{"compound": "trigonal Sn2GeSi", "space_group": "No. 156", "system": "uniaxially strained by +3% along [0001]", "method": "LDA", "volume [Å³/atom]": 28}
{"compound": "AuHgPb8", "space_group": "C222", "system": "-1.5% biaxial strain in the (010) plane", "method": "vdW-DF-cx", "calculated band gap [eV]": 0.0}
{"compound": "cubic Bi", "space_group": "No. 229", "method": "MACE-MPA-0 (machine-learned potential)", "remark": "doubtful", "energy relative to the C2/m structure [meV/atom]": 104.7}
{"compound": "monoclinic TaNbO5", "space_group": "No. 6", "method": "PBEsol", "remark": "doubtful", "mean electron mass [m_e]": 0.54}
{"compound": "PtNi7Ge7Si", "space_group": "Cm", "system": "+0.8% biaxial strain in the (001) plane", "method": "r2SCAN", "density of states within about 0.4 eV of the Fermi level [states/eV per atom]": 0.309, "energy relative to the unstrained cell [meV/atom]": 1.159, "mean in-plane stress, positive in tension [GPa]": 1.380}
{"compound": "Cu7Al", "space_group": "R-3m", "system": "-1.6% biaxial strain in the (11-20) plane", "method": "EAM (force field)", "energy relative to the unstrained cell [meV/atom]": 4.925, "mean in-plane stress, positive in tension [GPa]": -4.094}
{"compound": "PdAg3Sn4", "space_group": "P2/m", "method": "PBEsol", "volume [Å³/atom]": 22}
{"compound": "rhombohedral PdAu", "space_group": "No. 166", "system": "uniaxially strained by -1.2% along [1-100]", "method": "PBEsol", "mean Fermi velocity [10⁵ m/s]": 5.098, "energy relative to the unstrained cell [meV/atom]": 0.803, "uniaxial stress, positive in tension [GPa]": -1.452}
{"compound": "triclinic Pt2SSe3", "space_group": "No. 2", "method": "PBE+D3(BJ)", "volume [Å³/atom]": 19}
{"compound": "monoclinic GePb3C3Sn", "space_group": "No. 6", "system": "+2% biaxial strain parallel to (100)", "method": "LAK", "calculated band gap [eV]": 0.0}
{"compound": "tetragonal Li4AsH", "space_group": "No. 88", "system": "uniaxially strained by -2.25% along [001]", "method": "r2SCAN+D3(BJ)-ATM", "static permittivity": 17}
{"compound": "PtCo5Si3", "space_group": "Amm2", "method": "LDA", "net moment [μB/atom]": 0.4}
{"compound": "monoclinic GeSi2N4", "space_group": "No. 6", "method": "PET-OMat-S (machine-learned potential)", "volume [Å³/atom]": 11}
{"compound": "trigonal ScLuAl2O6", "space_group": "No. 164", "method": "AM05", "remark": "doubtful: it includes the strain energy of another functional's geometry", "energy of formation [eV/atom]": -3.2}
{"compound": "trigonal Sn7Ge3Si2", "space_group": "No. 156", "system": "uniaxially strained by -0.8% along [1-100]", "method": "PET-MAD-S 1.6+D3(BJ) (machine-learned potential)", "volume [Å³/atom]": 29}
{"compound": "ScInGa2O6", "space_group": "R3", "system": "+1.5% biaxial strain in the (0001) plane", "method": "PBEsol", "lattice constant a [Å]": 5.263, "lattice constant c [Å]": 13.82, "density [g/cm³]": 5.935, "mean distance to the nearest neighbour [Å]": 1.992, "shortest distance from Sc to its first shell of neighbours [Å]": 2.060, "longest distance from Sc to its first shell of neighbours [Å]": 2.194}